DFT results

According to hybrid DFT (HSE06), Sc$_\text{Hf}$-Zr$_\text{Hf}$ in hafnium oxide (HfO$_2$) (Pca2$_1$) has a total magnetic moment in charge state +1 of 2 Bohr magnetons, a total magnetic moment in charge state 0 of 1 Bohr magnetons and a total magnetic moment in charge state -1 of 0 Bohr magnetons.